formula, symmetry, case, functional, median mean free path Λ of thermal energy carriers [nm], median vg of heat-carrying phonons [km s⁻¹], median τph (heat carriers) [ps]
Sr6Te5Se, No. 12, T = 300 K, r²SCAN+rVV10, 32, 1.8, 17